Computed values

According to r2SCAN + Landauer transport, NiAl (CsCl structure) Σ3 (112)[1-10] STGB containing Zn substituted for Ni (segregant areal density 4.98 nm^-2) (remark: this method missed its lab check on pure metals' clean boundaries; may not be converged) has a ΔRA relative to the clean boundary of 0.096 fΩ m², an ASR (area-specific resistance) of 0.387 fΩ m², a mean probability of electron backscattering at the interface of 28.9 % and a Landauer conductance per unit cross-sectional area of 0.7458 ×10¹⁵ S/m².